Simulation summary

| compound | space group | case | observed | theory | remark | result |
|---|---|---|---|---|---|---|
| CoInSi | P21/m | - | - | MACE-MPA-0 (machine-learned potential) | without LO-TO splitting | highest-frequency Γ mode without LO–TO splitting 329 cm-1 |
| CdPSeTe2 | C2/m | - | - | PBE0 | - | theoretical E_gap 2.23 eV |
| V5Zr | Cmmm | - | - | r2SCAN | - | density of states within about 0.2 eV of the Fermi energy 1.700 states/eV per atom; Drude plasma energy ħω_p averaged over directions 5.079 eV; orientation-averaged ρλ product 5.782 10⁻¹⁶ Ω m² |
| PtV3Hf2 | R-3m | uniaxially strained by +1.5% along [0001] | - | OFR2 | - | density of states within about 0.2 eV of the Fermi energy 0.785 states/eV per atom; elastic strain energy 2.425 meV atom⁻¹; applied uniaxial stress (σ > 0 for tension) 3.526 GPa |
| PtFe5 | Cmmm | - | - | PBEsol | - | K_0 207 GPa |
| MgZn3Se3Te | Pmm2 | - | - | PBEsol | - | lowest optical phonon frequency at Γ (imaginary shown as negative) 46.94 cm-1 |
| Au2Ni3Sn2 | R-3m | - | - | MACE-MPA-0 (machine-learned potential) | without LO-TO splitting | highest-frequency Γ mode without LO–TO splitting 208 cm-1 |
| w-BN | - | uniaxially strained by -1.2% along [1-100] | unstrained BN (phase not stated): band gap = 6.4 eV (300 K, indirect) | WC | - | theoretical E_gap 4.94 eV |
| Ir4Mg4AlB | C2/m | - | - | PBEsol | - | lowest optical phonon frequency at Γ (imaginary shown as negative) 80.93 cm-1 |
| Ag2SbAlTe4 | I-4 | - | - | LDA | - | electron effective mass m* 0.51 m₀ |
| Ga2Pb6Ca3Sr | R3m | - | - | PBEsol | - | lowest optical phonon frequency at Γ (imaginary shown as negative) -27.48 cm-1 |
| TiAl3-type Pt3V | - | uniaxially strained by +1.5% along [110], zero transverse strain | - | HSE06 | - | lowest optical phonon frequency at Γ (imaginary shown as negative) 79.95 cm-1 |